DFT results

A neutral Ga interstitial in Ga2AlNP2 [Cm] (36-atom cell) was studied in r2SCAN, where its computed energy separation between the highest filled and lowest empty states equals 0.000 eV. Within r2SCAN, a neutral O vacancy (next to 1 Bi and 2 In) in IrIn2BiO8 [Cmmm] (24-atom cell) (remark: not the ground state) is found to have a computed energy separation between the highest filled and lowest empty states of 0.127 eV.